Calculated properties

[PBEsol + non-self-consistent spin-orbit coupling on rescaled r2SCAN geometries] AuAl2 [Fm-3m, No. 225], freestanding (110) thin film (t = 1.06 nm), 5 atomic layers, 300 K, current along [001] (remark: not checked against measurements): G_ball/W = 6.80 G₀/nm, area-specific ballistic conductance G_bal/A = 0.497 ×10¹⁵ S/m², specific ballistic conductance (G/A) divided by its bulk value = 0.751, conductivity relative to bulk at the same constant relaxation time = 0.433
[transition-state theory on ωB97M-V//r2SCAN+rVV10] bare m-HfO2(-111), reaction GaEt3 → GaEt2* + Et* (dissociative adsorption), 1.31 nm² cell (remark: r2SCAN+rVV10 missed its lab check on barriers; a lower path may exist): log10(k/s⁻¹) from the adsorbed state at 100 °C = 6.1, log10(k/s⁻¹) from the adsorbed state at 200 °C = 7.6, log10(k/s⁻¹) from the adsorbed state at 300 °C = 8.6, log10(k/s⁻¹) from the adsorbed state at 400 °C = 9.2
[HSE06 on r2SCAN geometries] a-Ga2O3, O atom (bonded to 3 Ga; 3.09 Å from the defect) at interstitial H (charge -1; as a hydroxyl; nearest metals Ga at 2.4 Å, Ga at 2.4 Å, Ga at 2.5 Å, Ga at 3.0 Å and Ga at 3.2 Å) (remark: such values missed their lab check; a learned potential made the glass; metals trap two of the electrons): oxygen-17 quadrupolar coupling C_Q = 4.09 MHz
[HSE06] 4H-SiC, Cl_C–Sc_Si, 4H polytype, charge -1, spin 1/2, on the hexagonal site of C and the quasi-cubic site of Si, about C1 symmetry, nucleus: C with 4 Si at 1.86 to 1.90 Å, 4.37 Å from the atom with the most spin: ¹³C Fermi contact term a = 29.3 MHz, dipolar part of the ¹³C hyperfine interaction, (A∥ − A_iso)/2 = 0.93 MHz, spin-up minus spin-down electron count in the atom's Voronoi cell = 0.013 electrons, local s-channel spin population (PAW-sphere projection) = 0.004 electrons, l = 1 component of the spin population in the atom's PAW sphere = 0.004 electrons
[PBE0-D3(BJ)/SMD//B3LYP-D4] OH⁻ attack on a Cd(OH)(H2O)2-SH cluster representing CdS with Cd–S bond rupture in aqueous medium, 3 further explicit waters, etchant at 1 mol/L, hydrolysis (remark: this method missed its lab check; the metal has fewer neighbors than in many solids, so may react far more easily than its film; the metal may hold too few waters; ωB97M-V's barriers on metals are below measured ones): free energy of activation ΔG_act (25 °C, max. rise from reactants or any prior minimum) = 61.8 kJ mol⁻¹, log10 of the pseudo-first-order Eyring rate constant per bond in s⁻¹ at 25 °C and 1 mol/L etchant = 2.0
[PBE0-D3(BJ)//ωB97X-D3(BJ)] intermediate of the gas-phase ligand exchange Sc(Me-amd)Cp2 + BH3 → ScHCp2 + BH2N(C(CH3)(NCH3))(CH3), singlet, with both the old and the new bonds; Me-amd: N,N'-dimethylacetamidinate (remark: not checked against measurements): 298 K enthalpy referenced to the isolated reactants = -168.6 kJ mol⁻¹
[r²SCAN] Ga-Zn-O in the amorphous phase (Ga:Zn at. ratio 1:2), O atom (bonded to 1 Ga and 3 Zn; 3.06 Å from the defect) at an O vacancy holding one H (charge -1; as H on metal; the missing O was bonded to 1 Ga and 2 Zn; nearest metals Zn at 1.3 Å, Zn at 2.0 Å, Ga at 2.7 Å, Ga at 3.2 Å and Ga at 3.4 Å) (remark: such values missed their lab check; a learned potential made the glass; metals trap two of the electrons, and in HSE06 such forms are almost never as stable as charge +1; the sign means little, as η is near 1): oxygen-17 quadrupolar coupling C_Q = 1.15 MHz, ηQ = 0.94
[HSE06] a Ga vacancy near the interface of SiO2 on the polar faces of GaN, 0.6 Å into the GaN from interface 1, the Ga face, (0001), of GaN against SiO2, at a site bonded to 3 N + 1 O (remark: one site in one model; a nearby site is lower; a lower state of another sort isn't counted; includes a wider rearrangement of the stack; this method missed its lab check): vertical CTL from q = -2 to q = -3 with respect to the GaN VBM = 3.70 eV, structural relaxation energy after vertical charging, q = -2 to q = -3 = 0.78 eV, vertical CTL from q = -3 to q = -2 with respect to the GaN VBM = 2.22 eV, structural relaxation energy after vertical charging, q = -3 to q = -2 = 0.70 eV, ΔQ (-2/-3) = 2.3 amu^½ Å
[HSE06 ΔSCF on r2SCAN+rVV10 geometries] α-cristobalite SiO2(101) with 2.4 OSiMe3 and 2.4 OH per nm², P atom (in a molecule with no bond to the surface; bonded to 3 O and C) of intact adsorbed BuPO3H2, coverage 0.61 per nm² (remark: not checked against measurements; one of several forms of this termination): core-level P 2p3/2 binding-energy shift (relative to P bonded to 3 O and C in gaseous BuPO3H2) = -1.03 eV
[r2SCAN+rVV10 with PBEsol's Born charges and ε∞] BaZrO3 (perovskite, 8 f.u.) with Y-for-Ba substitution (×2) and Ba vacancy (×1), lowest arrangement found, stress-free, space group Pmm2, pseudocubic axes a ≤ b ≤ c, single domain at 0 K and fixed strain (remark: this method missed its lab check; the cell is polar, so this may be a frozen ferroelectric's response): mean static relative permittivity = 30.6, static k-value in the a direction = 28.9, static dielectric constant along b = 30.0, static dielectric constant along c = 32.8
[ωB97M-V/SMD//B3LYP-D4 with no outer waters] [Hf(C4H6NO4)(OH)3(H2O)2](aq), distorted octahedral, singlet, ligand bound by 1 carboxyl O, protonated at amine N; ligand, in any protonation state: L-aspartate: HOMO energy level (E_HOMO) = -10.228 eV, LUMO energy (may be a diffuse state) = 0.725 eV, continuum solvation free energy ΔG_solv = -251.0 kJ mol⁻¹, μ = 12.29 D
[HISS] H at an interstitial site in amorphous Al-Sn-Zn oxide (Al:Sn:Zn = 1:2:4 at. ratio), mean over sites (remark: a learned potential made the glass; not checked against measurements; some of its traps are shallow in r2SCAN, and may ionise in a larger cell): (+/-) thermodynamic transition level below the conduction band edge = 0.05 eV
[r²SCAN] substitutional N on the Si site with added H near the Si4O5N2/Si(001) interface, 2.1 Å into the Si from interface 1 (remark: one site in one model; a metastable level in HSE06; the passivant doesn't stay bonded at the defect; includes a wider rearrangement of the stack; its depth differs with its charge; the same calculation in HSE06 missed its lab check): +2/+1 CTL with respect to the VBM of Si = 0.00 eV
[optB88-vdW//rev-vdW-DF2] reaction Cu(cyclo[CH2CH2CHCHCH2CHCHCH])* → Cu* + cyclo[CH2CH2CHCHCH2CHCHCH]* on Al/Cu-terminated θ-CuAl2(101) (remark: the same calculation in rev-vdW-DF2 missed its lab check; the saddle has no imaginary mode on a rigid slab; the surface itself rearranges): Ea from the adsorbed reactant = 0.45 eV
[HSE06] GaN, Pb_Ga, charge 0, spin 1/2, about C3v symmetry, nucleus: Ga with 4 N at 1.92 to 1.95 Å, 1.92 Å from the atom with the most spin, mean of 3 alike (remark: the isotropic part lacks core polarization): gallium-69 contact hyperfine constant = -21.2 MHz, anisotropic part (A∥ − a_iso)/2 of the ⁶⁹Ga hyperfine interaction = 0.74 MHz
[harmonic transition-state theory on optB88-vdW//rev-vdW-DF2] SiI2CH3* dissociation to SiICH3* + I* over Si-terminated HfSi(210) (lattice constants b < c < a) (remark: the same calculation in rev-vdW-DF2 missed its lab check on barriers): log₁₀ of the forward rate constant kf (s⁻¹) at 200 °C = 12.3, log₁₀ of the forward rate constant kf (s⁻¹) at 300 °C = 12.4, log₁₀ of the forward rate constant kf (s⁻¹) at 400 °C = 12.4, log10(k_rev/s⁻¹) at 300 °C, per site at unit coverages = 11.3
[r2SCAN+rVV10] a single W adatom at a B step (with a triangular microfacet) of Ru(0001) (remark: this method missed its lab check on barriers; the adatom is metastable, as it's lower once it enters or rearranges the surface; the program warned about an electronic state; the slab's magnetism may be an artefact): diffusion barrier for hops on the terrace above the step = 0.634 eV, step-edge diffusion barrier (hopping along the step's foot) = 0.878 eV, activation energy for hopping down over the step edge, starting at the upper edge = 1.144 eV, Schwoebel barrier for hopping over the step edge (descent saddle less terrace saddle) = 0.758 eV, step-edge exchange barrier for downward transport, referenced to the adatom at the upper edge = 0.458 eV
[r2SCAN+rVV10] Si(100)-(2×1), with one OH and one H on each dimer, and every OH on the same side of the row, band of the torsion of CH3 bonded to C (mixed with the skeletal bend at Hf bonded to three N and O; skeletal bend at N bonded to two C and Hf; one mode per cell) at the reacting site after the step O-H* + Hf(NEtMe)4 → O-Hf(NEtMe)3* + HNEtMe, 1.2 nm² cell (remark: not checked against measurements; the product may have lower forms): absolute IR intensity A per cell (E-field perpendicular to the surface) = 1.1 km/mol
[HISS] interstitial C near the interface of SiO2 on the polar faces of 4H-SiC (model 3), 1.3 Å into the amorphous SiO2 from interface 1, the Si face, (0001), of 4H-SiC against SiO2, bonded to 1 O + 1 Si at charge +2, bonded to 1 O + 2 Si at charge -2, Fermi level at the VBM of 4H-SiC, against graphite (remark: one site in one model; includes a wider rearrangement of the stack; not checked against measurements): E_form(q = +2) = 2.99 eV, E_form(q = +1) = 3.17 eV, E_form(q = 0) = 3.76 eV, E_form(q = -1) = 6.99 eV, E_form(q = -2) = 10.93 eV
[PBEsol] Co2Si [Pnma, No. 62], randomly located silicon vacancy defects (V_Si), 12.0 per 100 lattice sites, or 36% of the Si sites, begun with parallel moments (remark: the lattice partly rebuilt itself on relaxing; a cell changed shape, which a film might not allow; not fully relaxed): volumetric mass density = 7.99 g/cm³, volume change relative to the perfect crystal with the same number of lattice sites (uncertainty at least 0.5 percentage points) = -8.0 %
[RPBE on r2SCAN geometries] NbAl3 [I4/mmm, No. 139], Os_Al, the lowest of the inequivalent sites (remark: not checked against measurements): defect formation energy of dissolved Os, chemical potentials fixed by bulk Os and bulk Al = 1.47 eV
[PBEsol on r2SCAN+rVV10 geometries] Pt(111)/w-Al0.67Sc0.33N(0001)/Pt(111) capacitor in short circuit, 8 cation planes thick, ordered alloy with zigzag chains of the rarer cation, fcc Pt strained to fit the film, abrupt single-domain model, with 1 N removed and 1 O added for each outermost cation at its top interface, at the bottom electrode (remark: the same calculation in r2SCAN+rVV10 missed its lab check; a band edge is near the Fermi level in r2SCAN+rVV10, so carriers may spill into the film; includes any change in the interface's bonding): change in electron barrier height on polarisation reversal (pointing away from the electrode minus towards it) = -0.59 eV
[PBEsol at r2SCAN's lattice] zinc-blende InP [F-43m], Se on P's site next to interstitial H, charge 0, C3v symmetry, local vibrational mode: the 2nd highest of 2 found about its light atoms, a bend or wag of H across its bond to In, 2-fold degenerate: harmonic frequency calculated in the 64-atom host supercell with one k-point = 636 cm⁻¹
[r2SCAN on r2SCAN+rVV10 geometries] (2×1)-reconstructed Ge(100) surface with each dimer atom capped by one H, Ga atom (in C2H6Ga; bonded to 2 C, and to Ge of the surface) of the adsorbed product of the step Ge-H* + GaMe3 → Ge-GaMe2* + CH4, coverage 0.78 per nm² (remark: the product may have lower forms): atoms-in-molecules (AIM) charge on Ga in the ground state = 1.00 e, net Bader charge of the core-ionized gallium atom, core-hole charge included = 1.03 e, adsorbate's uptake of Bader electrons in response to core ionisation (overstates the charge transfer) = 0.65